Calculated properties

HSE06 hybrid DFT run on N-decorated O vacancy near the interface of amorphous SiO₂ on amorphous InGaZnO₄ (interface model 2), 0.5 Å into the amorphous InGaZnO4 from interface 1 (remark: one site in one model; this method missed its lab check) finished: Fermi-contact term A_iso for N-14, atom of highest spin density, q = +2 = 37.1 MHz